When CsAuSiS3 (space group C2/m, monoclinic) is calculated with r2SCAN+rVV10, the absolute value of eQV_zz/h at the gold nucleus is 766 MHz and the highest NQR transition frequency for Au is 383 MHz. We ran r2SCAN+rVV10 on Bi2AuF12 (space group P-1, triclinic) and found that its absolute value of eQV_zz/h at the gold nucleus is 319 MHz and its highest NQR transition frequency for Au is 160 MHz. When LaIrPd (space group Imma, orthorhombic) is calculated with r²SCAN, the absolute value of eQV_zz/h at the iridium nucleus is 453 MHz and the highest NQR transition frequency for Ir is 227 MHz. When BaIr6Al12 (space group R-3m, rhombohedral) is calculated with r²SCAN, the absolute value of eQV_zz/h at the iridium nucleus is 182 MHz and the highest NQR transition frequency for Ir is 97.8 MHz. We ran r²SCAN on Co2AuAl3 (space group P4/mmm) and found that its absolute value of eQV_zz/h at the gold nucleus is 118 MHz and its highest NQR transition frequency for Au is 59.1 MHz. When BaIr2 (space group P6/mmm, hexagonal) is calculated with r²SCAN, the absolute value of eQV_zz/h at the iridium nucleus is 321 MHz and the highest NQR transition frequency for Ir is 172 MHz. When TiPt7Ge2 (space group I4/mmm, tetragonal) is calculated with r²SCAN, the absolute value of eQV_zz/h at the germanium nucleus is 0.985 MHz and the highest NQR transition frequency for Ge is 0.164 MHz. When RbOsH2Cl8 (space group P-1, triclinic) is calculated with r2SCAN+rVV10, the absolute value of eQV_zz/h at the osmium nucleus is 130 MHz and the highest NQR transition frequency for Os is 74.3 MHz.